DFT results

GeBiSb3S7 (P3m1) by rev-vdW-DF2 -> electron effective mass m* 0.21 m_e
In3BN4 (P3m1, #156) by DFT (LDA) -> ΔHf -0.1 eV atom⁻¹
InSc3O6 (Cm, #8) by DFT-PBEsol -> average volume per atom 12 Å³ per atom
GeBi2Sb2Te7 (P-3m1, #164), -1% biaxial strain in the (0001) plane by rev-vdW-DF2 -> average volume per atom 32 Å³ per atom